formula; symmetry; lab value; theory; net magnetic moment [μB/atom]
half-Heusler NiTiSb; -; -; BEEF-vdW; 0.00
tetragonal CaNiN (calcium nickel nitride); #123; -; r²SCAN; 0.00
orthorhombic Ca5In2N4 (calcium indium nitride); #64; -; r²SCAN; 0.00
monoclinic Ba8AuN2 (barium gold nitride); #15; -; r²SCAN+rVV10; 0.00
tetragonal Ba5Si2As; #140; -; r²SCAN; 0.00
orthorhombic La4AuN2 (lanthanum gold nitride); #63; -; r²SCAN; 0.00
tetragonal Sr5BiAs2 (strontium bismuth arsenide); #140; -; r²SCAN+rVV10; 0.00
inverse spinel TiFe2O4; #74; TiFe2O4 (spinel, Fd-3m): saturation moment per atom 0.0514 μB; r²SCAN+U; 0.00
cubic MnCo intermetallic; #221; -; r²SCAN; 2.02
triclinic FeCl6 (iron chloride); #2; -; r²SCAN+U+rVV10; 0.00
tetragonal Ti4AmSr2NaO12; #111; -; r²SCAN; 0.30
lacunar spinel Mo4GaSe8; -; -; r²SCAN; 0.08
tetragonal BaCa2Ag2 intermetallic; #139; -; r²SCAN; 0.00
Ca3Ge; Cmcm; -; r²SCAN; 0.00
monoclinic AuPtSbO6; #15; -; r²SCAN; 0.00
L12 Rh3Hf; -; -; r²SCAN0; 0.00
orthorhombic Ba6Au2Ga intermetallic; #69; -; r²SCAN+rVV10; 0.00
triclinic C31H24N9O; #1; -; r²SCAN+rVV10; 0.00
Sr4MgAg; P21/m; -; r²SCAN; 0.04
rhombohedral Ba6AgAu2P (barium silver gold phosphide); #146; -; r²SCAN; 0.00
triclinic CaY3Ti4O12 (calcium yttrium titanium oxide); #1; -; r²SCAN+U; 0.15
L12 Rh3Ta; -; -; r²SCAN0; 0.00
tetragonal Cs2RbMnH6 (cesium rubidium manganese hydride); #139; -; r²SCAN; 0.40
monoclinic Ba2Sr4Ca3 intermetallic; #12; -; r²SCAN; 0.01